First-principles data

Formula, Case, Functional, Remark, Result
isolated neutral Rh–Ag atom pair, "lowest-energy state found, with respect to the isolated atoms", scalar-relativistic Hartree-Fock, not checked against measurements, pair interaction energy at an interatomic distance of 1.4 Å 41.98 eV; pair interaction energy at an interatomic distance of 1.5 Å 28.32 eV; pair interaction energy at an interatomic distance of 1.6 Å 19.31 eV; pair interaction energy at an interatomic distance of 1.8 Å 8.540 eV; pair interaction energy at an interatomic distance of 2 Å 3.381 eV; pair interaction energy at an interatomic distance of 2.2 Å 1.072 eV
an isolated pair of neutral Sc and Rh atoms, "lowest electronic state found, relative to the separate atoms", scalar-relativistic r2SCAN, not checked against measurements, pair interaction energy at an interatomic distance of 0.6 Å 928.7 eV; pair interaction energy at an interatomic distance of 0.7 Å 529.2 eV; pair interaction energy at an interatomic distance of 0.8 Å 299.8 eV; pair interaction energy at an interatomic distance of 0.9 Å 173.9 eV; pair interaction energy at an interatomic distance of 1 Å 102.8 eV; pair interaction energy at an interatomic distance of 1.1 Å 60.57 eV